Simulation summary

crystal	symmetry	theory	V_zz at the In nucleus [×10²¹ V/m²]	EFG asymmetry parameter η at the In site	In quadrupolar coupling constant C_Q (absolute value) [MHz]	highest nuclear quadrupole resonance frequency of indium [MHz]	V_zz at the Ga nucleus [×10²¹ V/m²]	EFG asymmetry parameter η at the Ga site
InGa₂N₃	Cmc2₁, #36	r²SCAN	2.53	0.21	47.2	7.85	0.53	0.40